Within DFT-r2SCAN, chlorine incorporated in place of oxygen in the amorphous InGaZnO₄ network (n-type limit (E_F at the CBM), chemical potentials set by ½Cl₂ and ½O₂, original first shell of the O site: Zn at 1.97 Å, In at 2.06, 2.20 and 2.21 Å) (remark: a learned potential made the glass; not checked against measurements; one site in one model) is found to have an E_form, charge state +1 of 1.66 eV and an E_form, charge state -1 of 2.92 eV.
Within optB88-vdW//rev-vdW-DF2, CHNH adsorbed on Mo(111) (remark: the same calculation in rev-vdW-DF2 missed its lab check) is found to have an energy of formation from CH₄(g), NH₃(g) and H₂(g) of 0.59 eV.